* Rh5Cd (P4/mmm): TASK density of states within about 0.2 eV of the Fermi energy 1.232 states/eV per atom
* triclinic In<sub>2</sub>CuAgSeSTe<sub>2</sub> (P1): DFT-LDA (remark: doubtful: it includes the strain energy of another functional's geometry) ΔE<sub>f</sub> -0.29 eV atom⁻¹
* cubic NiGe (P2<sub>1</sub>3): DFT (r2SCAN) (remark: doubtful) electron-phonon coupling strength λ 0.194, electron mean free path at 300 K 7.431 nm
* triclinic AlGaSTeSe (P1): DFT (r2SCAN) static dielectric constant ε<sub>0</sub> 9.4
* tetragonal Ni<sub>2</sub>YBaSi<sub>2</sub> (P4mm): DFT (r2SCAN) (remark: doubtful: it relaxed to a cell whose proportions differ from the given one's by over 8%) incompressibility 32 GPa
* TaNbCo2Ge2 (P-4m2): DFT (r2SCAN) volume 15.2 Å^3/atom
* Hf2Al (I4/mmm): hybrid DFT (HSE06) (remark: without LO-TO splitting) highest-frequency Γ mode without LO–TO splitting 267 cm-1
* GaInAsSb (P3m1), +1.5% biaxial strain in the (11-20) plane: BEEF-vdW computed band gap 0.00 eV